Computed values

At the r2SCAN ΔSCF on HSE06 geometries level, an added C atom (bonded to 2 O at 1.34 Å and 1 Si at 1.82 Å; 1.2 Å into the amorphous SiO2 from the interface) at interstitial C (charge -1; spin moment 1 μB; 1.2 Å into the amorphous SiO2 from the interface) in a stack of SiO2/4H-SiC(1-100) (remark: atoms' shifts narrowly missed their lab check; one small model of the interface; the mean of any spin-split line; includes a move of the unpaired electrons, which photoemission may not show; includes this model's interface dipole) shows a C 1s binding energy minus its average over interior sites of the 4H-SiC without the defect of 2.39 eV. According to HSE06 ΔSCF on r2SCAN+rVV10 geometries, a C atom (bonded to H, 2 C and Mg; one of 3 alike) of intact adsorbed MgCp2 on bare monoclinic ZrO2(-111) (coverage 0.75 per nm²) (remark: not checked against measurements; partly dissociated, with a bond stretched by over 18%) has a C 1s binding energy minus that of C bonded to H, 2 C and Mg in gaseous MgCp2 of -0.80 eV. According to PBEsol ΔSCF on r2SCAN+rVV10 geometries, a C atom (in a molecule with no bond to the surface; bonded to 3 H and N; one of 6 alike) of intact adsorbed HfCp(NMe2)3 on TMS-functionalized α-cristobalite SiO2(101) with 2.4 O-TMS and 2.4 OH per nm² (coverage 0.61 per nm²) (remark: not checked against measurements; one of several forms of this termination) has a carbon 1s binding energy relative to that of C bonded to 3 H and one N in cyclopentadienyl tris(dimethylamino)hafnium vapour of -0.76 eV. At the PBEsol ΔSCF on r2SCAN+rVV10 geometries level, a C atom (in a molecule with no bond to the surface; bonded to 2 H, N and C; one of 4 alike) of intact adsorbed SiH2(NEt2)2 on β-Si3N4(0001) with 6.0 NH2 and 6.0 NH per nm² (coverage 0.67 per nm²) (remark: not checked against measurements) shows a ΔBE C 1s vs. C bonded to 2 H, N and C in SiH2(NEt2)2(g) of -1.17 eV. According to PBEsol ΔSCF on r2SCAN+rVV10 geometries, a C atom (in C9H23HfN3; bonded to 2 H, N and C; one of 2 alike) of the adsorbed product of the step O-Hf(NEtMe)3* + O → O-Hf(NEtMe)2(NMeCHMe)* + OH (earlier: Hf(NEtMe)4 binds at O-H and loses NEtMe as HNEtMe) on hydroxylated monoclinic HfO2(-111) surface (2.3 terminal OH/nm², 2.3 bridging OH/nm²) (coverage 0.76 per nm²) (remark: not checked against measurements; the product may have lower forms) has a ΔBE(C 1s) vs. gas-phase TEMAHf (reference C bonded to 2 H, N and C) of -0.48 eV. According to PBEsol ΔSCF on r2SCAN+rVV10 geometries, a C atom (bonded to O and 2 C, and to Pt of the surface; C-O 1.34 Å, C-C 1.43 to 1.53 Å, C-surface Pt 2.24 Å) of intact adsorbed hexafluoroacetylacetone (enol) on adsorbate-free Pt(111) (coverage 0.94 per nm²) (remark: not checked against measurements) has a core-level C 1s binding-energy shift (relative to C bonded to O and 2 C in gaseous Hhfac, 1.31, 1.36 and 1.52 Å from its heavy neighbours, after adding the adsorbate-free surface's work function) of -2.41 eV. According to PBEsol ΔSCF on r2SCAN+rVV10 geometries, a C atom (bonded to 2 H, N and C; one of 6 alike) of intact adsorbed Ta(NtBu)(NEt2)3 on adsorbate-free Mo(110) (coverage 0.65 per nm²) (remark: not checked against measurements) has a core-level C 1s binding-energy shift (relative to C bonded to 2 H, N and C in gaseous Ta(NtBu)(NEt2)3, a mean over 6 such atoms, after adding the adsorbate-free surface's work function) of -0.67 eV. At the r2SCAN ΔSCF on r2SCAN+rVV10 geometries level, a C atom (bonded to 3 H and C) of adsorbed Pt(MeCp)Me3 (with a ligand detached from its metal) on bare, unpassivated (10-10) AlN (coverage 1.08 per nm²) (remark: not checked against measurements; partly dissociated, with a bond stretched by over 18%) shows a core-level C 1s binding-energy shift (relative to C bonded to 3 H and C in gaseous Pt(MeCp)Me3) of -0.69 eV, an initial-state part of the C 1s shift (relative to C bonded to 3 H and C in gaseous Pt(MeCp)Me3) of 0.49 eV and a final-state (screening) part of the C 1s shift (relative to C bonded to 3 H and C in gaseous Pt(MeCp)Me3) of -1.18 eV. According to PBEsol ΔSCF on r2SCAN geometries, Si-site Ti complexed with a native C interstitial in 4H-carborundum (4H polytype, charge 0, on the Si site with 4 C at 1.88 to 1.89 Å and the C site with 4 Si at 1.89 Å, atom: C with 1 C at 1.34 Å, 1 Si at 1.73 Å and 1 Ti at 2.01 Å, part of the defect) (remark: such values missed their lab check; less sure, as charge may have moved towards the hole) has a C 1s binding energy minus its site-averaged value in the defect-free lattice of 0.28 eV. At the HSE06 ΔSCF on r2SCAN+rVV10 geometries level, a C atom (in C2H5Al; bonded to 3 H and Al) of the adsorbed product of the step O-AlMe2* + O → O-AlMe(CH2)* + OH (earlier: AlMe3 monomer binds at O-H and loses Me as CH4) on hydroxyl-covered (0001) face of alpha-Al2O3 bearing 15.3 bridged OH groups per square nanometre (coverage 0.73 per nm²) (remark: not checked against measurements; the product may have lower forms) shows a ΔBE(C 1s) vs. C bonded to 3 H and Al in AlMe3(g) of -1.87 eV. At the HSE06 ΔSCF on r2SCAN+rVV10 geometries level, a C atom (bonded to 3 H and N; one of 2 alike) of intact adsorbed SiMe3(NMe2) on hydroxylated wurtzite ZnO(0001), with 5.6 bridging OH per nm² (coverage 0.92 per nm²) (remark: not checked against measurements; the slab has an unscreened polarization field; a bond of the surface opens) shows a C 1s core-level shift relative to C bonded to 3 H and one N in gas-phase SiMe3(NMe2) of -1.81 eV. At the PBEsol ΔSCF on r2SCAN+rVV10 geometries level, a C atom (in C4H8O; bonded to 2 H and 2 C; one of 2 alike) of reacted butanal (turned into C4H9O2 (with OH from the slab, on Ti)) on TiN(111), with a full layer of O in the places of the next N, and H on one O in three (coverage 1.08 per nm²) (remark: not checked against measurements; an idealized termination; other products may be lower; the hole is probably overscreened in this small cell) shows a core-level C 1s binding-energy shift (relative to C bonded to 2 H and 2 C in gaseous butanal, a mean over 2 such atoms, after adding the adsorbate-free surface's work function) of -2.45 eV. According to RPBE ΔSCF on r2SCAN+rVV10 geometries, a C atom (in C2H6Al; bonded to 3 H and Al; one of 2 alike) of the adsorbed product of the step AlHMe2 → AlMe2* + H* on adsorbate-free Cu(111) (coverage 1.14 per nm²) (remark: not checked against measurements; the product may have lower forms) has a core-level C 1s binding-energy shift (relative to C bonded to 3 H and Al in gaseous AlHMe2, after adding the adsorbate-free surface's work function) of -1.93 eV. According to r2SCAN ΔSCF on r2SCAN+rVV10 geometries, a C atom (in C4H9O; bonded to O and 3 C) of the adsorbed product of the step OH* + tBuOH → OtBu* + H2O on hydroxylated anatase TiO2(001), with 4.7 terminal OH per nm² (coverage 0.78 per nm²) (remark: not checked against measurements; the real surface's full reconstruction is left out; the product may have lower forms) has a core-level C 1s binding-energy shift (relative to C bonded to O and 3 C in gaseous tBuOH) of -0.40 eV, an initial-state part of the C 1s shift (relative to C bonded to O and 3 C in gaseous tBuOH) of 1.00 eV and a final-state (screening) part of the C 1s shift (relative to C bonded to O and 3 C in gaseous tBuOH) of -1.40 eV. According to PBEsol ΔSCF on r2SCAN+rVV10 geometries, a C atom (in C2H6Al; bonded to 3 H and Al; one of 2 alike) of the adsorbed product of the step AlMe3 → AlMe2* + Me* on adsorbate-free Co(0001) (coverage 1.19 per nm²) (remark: not checked against measurements; the product may have lower forms) has a C 1s CLS (reference: C bonded to 3 H and Al in TMAl gas, WF of the adsorbate-free surface added) of -1.35 eV. According to PBEsol ΔSCF on r2SCAN+rVV10 geometries, a C atom (bonded to H and 2 C, and to Ir of the surface; C-C 1.48 to 1.52 Å, C-surface Ir 2.12 Å; one of 3 alike) of intact adsorbed CpH on adsorbate-free Ir(111) (coverage 0.98 per nm²) (remark: not checked against measurements) has a core-level C 1s binding-energy shift (relative to C bonded to H and 2 C in gaseous CpH, a mean over 3 such atoms, after adding the adsorbate-free surface's work function) of -0.81 eV.